Calculated properties

Formula  Space group  Case  Functional  Result
indium aluminum nitride (InAl$_{2}$N$_{3}$)  I$\bar{4}$m2, #119  (001)-plane biaxial strain: -4.5%  PBEsol  strain normal to the (001) plane 5.104 %
cubic rhenium trioxide  Pm$\bar{3}$m, #221  (111)-plane biaxial strain: -1%  AM05  mean Fermi velocity 8.936 10⁵ m/s; energy relative to the unstrained cell 2.661 meV/atom; mean in-plane stress, positive in tension -3.145 GPa